Computed values

When a (20-1) slab of Cs4RuO4 in No. 12 is calculated with r²SCAN, the *OH adsorption energy ΔE from r2SCAN is -0.58 eV, the *OOH adsorption energy ΔE from r2SCAN is 2.33 eV and the OH adsorption energy minus OOH adsorption energy with the r2SCAN meta-GGA functional is -2.914 eV.